With r2SCAN ΔSCF on r2SCAN+rVV10 geometries, we obtain for a Cl atom (in Cl2MoO; bonded to Mo) of the adsorbed product of the step MoO2Cl2 → MoOCl2* + O* on bare Ir(111) slab (adsorbate coverage of 0.98 per nm²) (remark: not checked against measurements; the product may have lower forms) a Cl 2p3/2 BE shift (after adding the work function of the surface without adsorbates, reference: Cl attached to Mo in MoO2Cl2 vapor) of -2.81 eV, a Cl 2p3/2 BE shift, initial-state part (adsorbate-free surface WF added, reference: Cl bonded to Mo in gas-phase MoO2Cl2) of -0.23 eV and an electronic relaxation part of the work-function-corrected chlorine 2p3/2 XPS shift vs. Cl attached to Mo in MoO2Cl2 vapour (Φ of the adsorbate-free surface added) of -2.58 eV.
With rev-vdW-DF2, we obtain for atomic ruthenium at the coherent boundary between (111)-oriented Cu and two-layer h-BN (one solute per 0.66 nm² of interface, lattice-matched at 1:1 surface cells with a 0° twist, mismatch strain of 0.7% and 0.7% taken up by BN) (remark: the same calculation in r2SCAN missed its lab check; an idealized interface, with no sites tried inside the BN) a ΔW_sep per solute atom (Rice-Wang), solute on the Cu fracture surface, negative for embrittlement of 0.02 eV.
Calculations on P21/c-phase Hf0.5Zr0.5O2 with 6.25% of cation sites La, 6.25% of cation sites Gd and 3.12% of O sites vacant to compensate charge (cell and ions relaxed to zero stress, single Hf14Zr14La2Gd2O62 SQS cell) with DFT (r2SCAN) (remark: not checked against measurements) yield a tr(ε∞)/3 of 4.63.
With HSE06 ΔSCF on r2SCAN+rVV10 geometries, we obtain for a C atom (in a molecule with no bond to the surface; bonded to 2 H, N and C; one of 2 alike) of intact adsorbed HNEt2 on α-cristobalite SiO2(101) slab with single (Q3) silanols at a coverage of 4.9 nm⁻² (adsorbate coverage of 0.61 per nm²) (remark: not checked against measurements; at best metastable, as a reacted form is lower) a core-level C 1s binding-energy shift (relative to C bonded to 2 H, N and C in gaseous HNEt2) of 0.19 eV.
Calculations on a surface Ni atom (bonded to 4 Si, and to I and Ti of the adsorbate; 0.2 Å above the adsorbate-free surface's top heavy atom) beside reacted TiI4 (split into I2Ti (on Ni and Si), I (on Si) and I (on Ni)) on clean NiSi(010) (Pnma setting, b the shortest axis) (adsorbate coverage of 0.89 per nm²) with RPBE ΔSCF on r2SCAN+rVV10 geometries (remark: its lab check passed, but had no case like this; the thin slab distorts; the surface is metastable, as it has a lower form; its calibration, in a metal, may not carry over; other products may be lower) yield a Ni 2p3/2 core-level binding energy relative to EF (calibrated against one experimental peak) of 852.97 eV.
With r2SCAN on HSE06 geometries, we obtain for a pair made of S replacing N and an Al-site vacancy in wurtzite aluminium nitride in P6_3mc (charge 0, spin 1, about Cs symmetry, nucleus: Al with 3 N at 1.86 to 1.87 Å and 1 S at 2.25 Å, 3.83 Å from the atom with the most spin, mean of 2 alike) a quadrupole coupling constant CQ(²⁷Al) of 8.78 MHz and a ∫(ρ↑ − ρ↓) dV over the atom's Voronoi cell of 0.011 electrons.
With DFT (r2SCAN), we obtain for an O atom (bonded to 2 Ga and 1 Zn; 3.15 Å from the defect) at an O vacancy (charge +2; the missing O was bonded to 2 Ga and 1 Zn; nearest metals Zn at 1.6 Å, Ga at 2.2 Å, Ga at 2.6 Å, Zn at 3.2 Å and Ga at 3.3 Å) in Ga-Zn-O in the amorphous phase (Ga:Zn at. ratio 1:1) (remark: not checked against measurements; a learned potential made the glass; includes a lasting rearrangement of the glass; without the cell's charged background, about 0.2 eV higher per unit of positive charge; with the core hole its sign may differ) an O 1s binding energy shift in the initial-state approximation, relative to the O mean in the pristine film of 0.09 eV and an initial-state O 1s core-level binding energy shift relative to the same atom in the defect-free structure of 0.24 eV.
Calculations on a pair made of S replacing P and a P-site vacancy in zinc blende indium monophosphide (charge +1, spin 1/2, about C1 symmetry, nucleus: S with 3 In at 2.58 to 2.61 Å, part of the defect, 6.27 Å from the atom with the most spin) with DD-PBE0 on HSE06 geometries (remark: this charge is never the stable one) yield a CQ(³³S) of 7.94 MHz and a ∫(ρ↑ − ρ↓) dV over the atom's Voronoi cell of 0.020 electrons.